crystal	space group	functional	largest coupling of a shear thickness vibration [%]	largest transverse coefficient e31,f of a clamped film [C/m²]	largest harvesting figure e31,f²/ε [GPa]
tetragonal tribasic sodium phosphate	-	DFT-r2SCAN	6.3	0.57	4.5
Ac2TiGe2O9	I222, No. 23	DFT-r2SCAN	7.7	1.05	6.0
KI2O5F	Pc, No. 7	DFT-r2SCAN	35.9	0.63	1.9